First-principles data

compound & space group & case & functional & figure of merit zT at 900 K and optimal hole doping, with κ$_{l}$ scaled from its 300 K value \\
\hline
cubic BaSnO$_{3}$ & Pm$\bar{3}$m & - & derived from AMSET without the carriers' screening of phonons (r²SCAN's bands fitted to HSE06's, with spin-orbit coupling), and from the phonons' Boltzmann equation (r²SCAN+rVV10) & 0.198 \\
PbZrO$_{3}$ & R$\bar{3}$ & - & derived from AMSET without the carriers' screening of phonons (r²SCAN's bands fitted to HSE06's, with spin-orbit coupling), and from the phonons' Boltzmann equation (r²SCAN+rVV10) & 0.131 \\
hexagonal antiperovskite Ba3SbN & P63/mmc & - & derived from AMSET without the carriers' screening of phonons (r²SCAN's bands fitted to HSE06's, with spin-orbit coupling), and from the phonons' Boltzmann equation (r²SCAN+rVV10) & 0.55 \\
ZnBeO$_{2}$ & I$\bar{4}$2d & - & derived from AMSET without the carriers' screening of phonons (r²SCAN's bands fitted to HSE06's, with spin-orbit coupling), and from the phonons' Boltzmann equation (r²SCAN) & 0.064 \\
ZrGe$_{2}$O$_{6}$ & P$\bar{3}$1m & - & derived from AMSET without the carriers' screening of phonons (r²SCAN's bands fitted to HSE06's, with spin-orbit coupling), and from the phonons' Boltzmann equation (r²SCAN+rVV10) & 0.060 \\
CsLaZnTe$_{3}$ & Cmcm & - & derived from AMSET without the carriers' screening of phonons (r²SCAN's bands fitted to HSE06's, with spin-orbit coupling), and from the phonons' Boltzmann equation (r²SCAN+rVV10) & 0.643 \\
Mg3SbN & Pm-3m & - & derived from AMSET without the carriers' screening of phonons (r²SCAN's bands fitted to HSE06's, with spin-orbit coupling), and from the phonons' Boltzmann equation (r²SCAN+rVV10) & 0.303 \\
Sc3GaO6 & R-3 & - & derived from AMSET without the carriers' screening of phonons (r²SCAN's bands fitted to HSE06's, with spin-orbit coupling), and from the phonons' Boltzmann equation (r²SCAN) & 0.057 \\
TiSnO$_{4}$ & Cmmm & - & derived from AMSET without the carriers' screening of phonons (r²SCAN's bands fitted to HSE06's, with spin-orbit coupling), and from the phonons' Boltzmann equation (r²SCAN+U) & 0.066 \\
MgHgSi$_{2}$P$_{4}$ & I$\bar{4}$ & - & derived from AMSET without the carriers' screening of phonons (r²SCAN's bands fitted to HSE06's, with spin-orbit coupling), and from the phonons' Boltzmann equation (r²SCAN) & 0.958 \\
Cu2Ta4O11 & C2/c & - & derived from AMSET without the carriers' screening of phonons (r²SCAN's bands fitted to HSE06's, with spin-orbit coupling), and from the phonons' Boltzmann equation (r²SCAN) & 0.112 \\
LiSrSb & Pnma & - & derived from AMSET without the carriers' screening of phonons (r²SCAN's bands fitted to HSE06's, with spin-orbit coupling), and from the phonons' Boltzmann equation (r²SCAN) & 0.49 \\
AgZn$_{2}$AlTe$_{4}$ & I$\bar{4}$2m & - & derived from AMSET without the carriers' screening of phonons (r²SCAN's bands fitted to HSE06's, with spin-orbit coupling), and from the phonons' Boltzmann equation (r²SCAN+rVV10) & 0.878 \\
CuHg$_{2}$AlTe$_{4}$ & Pmn2$_{1}$ & - & derived from AMSET without the carriers' screening of phonons (r²SCAN's bands fitted to HSE06's, with spin-orbit coupling), and from the phonons' Boltzmann equation (r²SCAN+rVV10) & 1.565 \\
Mg$_{2}$ZnSe$_{2}$S & Cmc2$_{1}$ & - & derived from AMSET without the carriers' screening of phonons (r²SCAN's bands fitted to HSE06's, with spin-orbit coupling), and from the phonons' Boltzmann equation (r²SCAN+rVV10) & 0.158 \\
Bi$_{3}$ScS$_{6}$ & R$\bar{3}$ & - & derived from AMSET without the carriers' screening of phonons (r²SCAN's bands fitted to HSE06's, with spin-orbit coupling), and from the phonons' Boltzmann equation (r²SCAN) & 0.533 \\
Ba$_{4}$ZrO$_{6}$ & R$\bar{3}$c & - & derived from AMSET without the carriers' screening of phonons (r²SCAN's bands fitted to HSE06's, with spin-orbit coupling), and from the phonons' Boltzmann equation (r²SCAN) & 0.087 \\
Ba$_{3}$In$_{2}$Te$_{2}$S$_{4}$ & Imm2 & temperature: 300 & derived from AMSET without the carriers' screening of phonons (r²SCAN's bands fitted to HSE06's, with spin-orbit coupling), and from the phonons' Boltzmann equation (r²SCAN) & 0.367 \\
cristobalite-like GeSe2 & I-42d & - & derived from AMSET without the carriers' screening of phonons (r²SCAN's bands fitted to HSE06's, with spin-orbit coupling), and from the phonons' Boltzmann equation (r²SCAN+rVV10) & 0.5 \\
BaP$_{8}$ & P$\bar{1}$ & - & derived from AMSET without the carriers' screening of phonons (r²SCAN's bands fitted to HSE06's, with spin-orbit coupling), and from the phonons' Boltzmann equation (r²SCAN) & 0.641 \\
TlBSe$_{3}$ & Cc & - & derived from AMSET without the carriers' screening of phonons (r²SCAN's bands fitted to HSE06's, with spin-orbit coupling), and from the phonons' Boltzmann equation (r²SCAN+rVV10) & 0.94 \\
orthorhombic Sr2Ge & Pnma & - & derived from AMSET without the carriers' screening of phonons (r²SCAN's bands fitted to HSE06's, with spin-orbit coupling), and from the phonons' Boltzmann equation (r²SCAN) & 0.68 \\
Rb2MgSiTe4 & I-42m & - & derived from AMSET without the carriers' screening of phonons (r²SCAN's bands fitted to HSE06's, with spin-orbit coupling), and from the phonons' Boltzmann equation (r²SCAN) & 0.75 \\
Cu$_{2}$InAlS$_{4}$ & I$\bar{4}$ & - & derived from AMSET without the carriers' screening of phonons (r²SCAN's bands fitted to HSE06's, with spin-orbit coupling), and from the phonons' Boltzmann equation (r²SCAN) & 0.777 \\